Computed values

formula & symmetry & method & result \\
\hline
ScPd$_2$Ga$_4$ & R-3m & MACE-MPA-0 (machine-learned potential) & energy of formation -0.62 eV per atom \\
Ta$_2$Co$_3$Ir & R-3m & PET-OMat-S (machine-learned potential) & shear modulus (Hill average) 120.6 GPa; Young's modulus (Hill average) 310.7 GPa; elastic constant C11 420.0 GPa; elastic constant C12 158.4 GPa; elastic constant C13 168.8 GPa; elastic constant C33 372.6 GPa \\